First-principles data

PBE+D3(BJ) predicts that ordered In0.5Ga0.5S0.5Se0.5 (P-6m2) (-1.5% biaxial strain in the (0001) plane) has a volume of 24.8 Å³ per atom.
PET-OMAD-S (machine-learned potential) predicts that PbCd2SeTe2 (Imm2) has an energy of formation of -0.33 eV per atom.